Calculations on Sr3CaB8O16 (space group P2) with hybrid DFT (HSE06) yield a calculated E_gap of 6.8 eV.
With hybrid DFT (HSE06), we obtain for BeGe₂Si₃As₂ (space group P4̄m2, No. 115) a calculated E_gap of 1.2 eV.
Calculations on zirconium vanadate (space group C2/c, No. 15) with DD-RSH-CAM with spin-orbit coupling yield a calculated E_gap of 6.5 eV. In experiments on ZrV2O7 (Pa-3), the optical gap is 2.05 eV (ceramic, 298 K, UV-vis absorption).
With hybrid DFT (HSE06), we obtain for Tl₂Mg₂O₅ (space group P6₃/mmc, No. 194) a calculated E_gap of 1.4 eV.